First-principles data

compound, symmetry, case, theory, remark, result
Cu-Al compound CuAl2, I4/mcm, "randomly distributed Al_Cu substitutional defects, 6.2 per 100 lattice sites, or 19% of the Cu sites, atoms at rest, averaged over directions", r2SCAN + Kubo-Greenwood on PBEsol geometries, "not checked against measurements; the extrapolation to zero broadening is over 20% unsure; may be somewhat high, as the method gives the perfect crystal a resistivity too", residual (zero-temperature) resistivity 5.1 μΩ-cm; concentration-normalised residual resistivity of the defects 0.82 μΩ cm per % of sites
an N vacancy near the interface of Si2N2O on Si(001), -, "1.7 Å into the amorphous Si2N2O from interface 2, at a site bonded to 3 Si, Fermi level at the VBM of Si, against N2 molecules", r2SCAN meta-GGA, one site in one model; not checked against measurements, "ΔE_f, charge state 0 3.51 eV; ΔE_f, charge state -1 4.38 eV"
gaseous Ni(OH)(Me-amd), -, "name: (N,N'-dimethylacetamidinato)(hydroxo)nickel", ωB97M-V//ωB97X-D3(BJ), not checked against measurements; a ground state's spin is unsure, adiabatic ionisation energy 7.50 eV
amorphous In-Zn-O with In:Zn = 1:1, -, "In atom (bonded to 5 O; 2.76 Å from the defect) at interstitial H (charge -1; as H on metal; nearest metals In at 1.7 Å, In at 1.9 Å, In at 2.7 Å, In at 2.8 Å and In at 3.4 Å)", LAK on r2SCAN geometries, "such values missed their lab check, which had only other elements; a learned potential made the glass; usually not the lowest form at this charge", ¹¹⁵In C_Q -136 MHz
a-Al2O3 with a surface OH coverage of 7.2 per nm², -, "reaction OH* + BuNH2 → C4H10N* + H2O (BuNH2 = butylamine), 1.11 nm² cell", rev-vdW-DF2//r2SCAN+rVV10, r2SCAN+rVV10 missed its lab check on barriers; one patch of a glass that a learned potential made; the slab has a lower form, activation barrier from the adsorbed state 1.64 eV; ΔE_TS (vs. separated reactants) 0.06 eV
(0001) surface of β-Si3N4 with NH2 and NH coverages of 6.0 and 6.0 nm⁻², -, "F atom (no bond to the surface; accepting 3 H bonds from N) of reacted ClF3 (split into ClF2 (with no bond to the surface) and F (on N)), coverage 0.67 per nm²", r2SCAN ΔSCF on r2SCAN+rVV10 geometries, "its lab check passed, but had no case like this; other products may be lower", "E_B(F 1s) (adsorbate-free surface E_vac = 0, calibrated to one experimental line) 687.52 eV"
CH3CHCH_ads → CH2CHCH_ads + H_ads on silicon-terminated TaSi2(10-12), -, -, RPBE//rev-vdW-DF2, -, activation energy (E_a) relative to the adsorbed reactant state 1.64 eV
amorphous In-Ga-Zn oxide (In:Ga:Zn = 1:3:6), -, "O atom (bonded to 1 Ga and 3 Zn; 3.94 Å from the defect) at interstitial H (charge -1; as a hydroxyl; nearest metals Zn at 2.4 Å, Zn at 2.4 Å, Zn at 2.6 Å, Zn at 2.7 Å and In at 2.7 Å)", LAK on r2SCAN geometries, "such values missed their lab check; a learned potential made the glass; it may ionize in a larger cell; metals trap two of the electrons, and in HSE06 such forms are almost never as stable as charge +1", ¹⁷O QCC (C_Q) 2.83 MHz